Computed values

With CCSD(T)//ωB97X-D3(BJ), we obtain for the gas-phase dissociative electron attachment e⁻ + TaCl4(OH) → TaCl3(OH)⁻ + Cl (remark: not checked against measurements) a reaction threshold energy from thermochemistry at 0 K of 2.08 eV.
With r²SCAN-D4//ωB97X-D3(BJ), we obtain for the gas-phase dissociative electron attachment e⁻ + MoCl2(NCMe)2 → MoCl(NCMe)2⁻ + Cl (NCMe: acetonitrile) (remark: not checked against measurements) a reaction threshold energy from thermochemistry at 0 K of 1.42 eV.
With PBE0-D3(BJ)//ωB97X-D3(BJ), we obtain for the gas-phase dissociative ionization e⁻ + Ru(vtms)(CO)3 → Ru(CO)3 + SiMe3(vinyl)⁺ + 2 e⁻ (vtms: vinyltrimethylsilane) (remark: not checked against measurements) a reaction threshold energy from thermochemistry at 0 K of 10.65 eV.
Calculations on the gas-phase dissociative ionization e⁻ + MoCl5(SMe) → MoCl5 + SMe⁺ (rearranged) + 2 e⁻ with B2GP-PLYP-D3(BJ)//ωB97X-D3(BJ) (remark: not checked against measurements) yield a reaction threshold energy from thermochemistry at 0 K of 8.74 eV.
Calculations on the gas-phase dissociative electron attachment e⁻ + CoCp(CO)(SMe2) → CoCp(CO)⁻ + Me2S with PBE0-D3(BJ)//ωB97X-D3(BJ) (remark: not checked against measurements; the double hybrid and the other functionals disagree; a ground state's spin is unsure) yield a reaction threshold energy from thermochemistry at 0 K of -0.16 eV.
With CCSD(T)//ωB97X-D3(BJ), we obtain for the gas-phase ion-pair formation e⁻ + Pt(CO)3(NH3) → Pt(CO)2(NH3)⁻ (as loosely held pieces) + CO⁺ + e⁻ (remark: not checked against measurements) a reaction threshold energy from thermochemistry at 0 K of 13.91 eV.
With r²SCAN-D4//ωB97X-D3(BJ), we obtain for the gas-phase dissociative electron attachment e⁻ + LaCl2(OEt) → LaCl(OEt)⁻ + Cl (remark: not checked against measurements) a reaction threshold energy from thermochemistry at 0 K of 4.58 eV.
With PBE0-D3(BJ)//ωB97X-D3(BJ), we obtain for the gas-phase dissociative electron attachment e⁻ + Y(allyl)3 → Y(allyl)2 + allyl⁻ (remark: not checked against measurements) a reaction threshold energy from thermochemistry at 0 K of 2.62 eV.
Calculations on the gas-phase dissociative electron attachment e⁻ + HNsBu2 → NsBu2⁻ + H (parent molecule: di-sec-butylamine) with CCSD(T)//ωB97X-D3(BJ) (remark: not checked against measurements) yield a reaction threshold energy from thermochemistry at 0 K of 3.02 eV.
With ωB97M-V//ωB97X-D3(BJ), we obtain for the gas-phase dissociative electron attachment e⁻ + PMe2(SiMe3) → PMe2 + SiMe3⁻ (remark: not checked against measurements) a reaction threshold energy from thermochemistry at 0 K of 2.21 eV.
With ωB97M-V//ωB97X-D3(BJ), we obtain for the gas-phase dissociative electron attachment e⁻ + TeH(hmds) → TeH + hmds⁻ (hmds: bis(trimethylsilyl)amido) (remark: not checked against measurements) a reaction threshold energy from thermochemistry at 0 K of -0.33 eV.
With PBE0-D3(BJ)//ωB97X-D3(BJ), we obtain for the gas-phase dissociative ionization e⁻ + Mg(iPr)2 → Mg(iPr) + iPr⁺ + 2 e⁻ (remark: not checked against measurements) a reaction threshold energy from thermochemistry at 0 K of 9.22 eV.
Calculations on the gas-phase dissociative electron attachment e⁻ + SeMe(OtBu) → Se(OtBu) + CH3⁻ with B2GP-PLYP-D3(BJ)//ωB97X-D3(BJ) (remark: not checked against measurements) yield a reaction threshold energy from thermochemistry at 0 K of 2.47 eV.
With CCSD(T)//ωB97X-D3(BJ), we obtain for the gas-phase dissociative ionization e⁻ + SiCl3(OSiMe3) → SiCl3⁺ + OSiMe3 + 2 e⁻ (remark: not checked against measurements) a reaction threshold energy from thermochemistry at 0 K of 13.84 eV.
Calculations on the gas-phase dissociative electron attachment e⁻ + AlMe2(NC4H8) → AlMe(NC4H8)⁻ + CH3 (ligand: pyrrolidino) with CCSD(T)//ωB97X-D3(BJ) (remark: not checked against measurements) yield a reaction threshold energy from thermochemistry at 0 K of 2.47 eV.
Calculations on the gas-phase ion-pair formation e⁻ + TeMe(NiPr2) → TeMe⁻ + NiPr2⁺ (rearranged) + e⁻ with r²SCAN-D4//ωB97X-D3(BJ) (remark: not checked against measurements) yield a reaction threshold energy from thermochemistry at 0 K of 4.58 eV.
Calculations on the gas-phase dissociative ionization e⁻ + Te(NEtMe)2 → Te(NEtMe) + NEtMe⁺ (rearranged) + 2 e⁻ with r²SCAN-D4//ωB97X-D3(BJ) (remark: not checked against measurements) yield a reaction threshold energy from thermochemistry at 0 K of 6.81 eV.
With r²SCAN-D4//ωB97X-D3(BJ), we obtain for the gas-phase dissociative electron attachment e⁻ + WHEt5 → WEt5 + H⁻ (remark: not checked against measurements) a reaction threshold energy from thermochemistry at 0 K of 1.47 eV.
With ωB97M-V//ωB97X-D3(BJ), we obtain for the gas-phase dissociative ionization e⁻ + TaCl4(hfac) → TaCl3(hfac) + Cl⁺ + 2 e⁻ (hfac: hexafluoroacetylacetonato) (remark: not checked against measurements) a reaction threshold energy from thermochemistry at 0 K of 16.33 eV.
With r²SCAN-D4//ωB97X-D3(BJ), we obtain for the gas-phase dissociative electron attachment e⁻ + Nb(O)H(OiPr)2 → NbH(OiPr)2 + O⁻ (remark: not checked against measurements) a reaction threshold energy from thermochemistry at 0 K of 6.28 eV.
Calculations on the gas-phase dissociative ionization e⁻ + SiCl3(hfac) → SiCl2(hfac) + Cl⁺ + 2 e⁻ (hfac: hexafluoroacetylacetonato) with ωB97M-V//ωB97X-D3(BJ) (remark: not checked against measurements) yield a reaction threshold energy from thermochemistry at 0 K of 15.46 eV.
Calculations on the gas-phase dissociative electron attachment e⁻ + MnCp(CO)2(N2) → Mn(CO)2(N2)⁻ + Cp with PBE0-D3(BJ)//ωB97X-D3(BJ) (remark: not checked against measurements; the double hybrid and the other functionals disagree; a ground state's spin is unsure) yield a reaction threshold energy from thermochemistry at 0 K of 2.95 eV.
With r²SCAN-D4//ωB97X-D3(BJ), we obtain for the gas-phase ion-pair formation e⁻ + TiH(iPr)3 → Ti(iPr)3⁺ (rearranged) + H⁻ + e⁻ (remark: not checked against measurements) a reaction threshold energy from thermochemistry at 0 K of 7.24 eV.
With r²SCAN-D4//ωB97X-D3(BJ), we obtain for the gas-phase dissociative electron attachment e⁻ + Ru(CO)(tBu-dad) → Ru(CO)⁻ + tBu-dad (tBu-dad: 1,4-di-tert-butyl-1,4-diazabutadiene) (remark: not checked against measurements; a ground state's spin is unsure) a reaction threshold energy from thermochemistry at 0 K of 1.85 eV.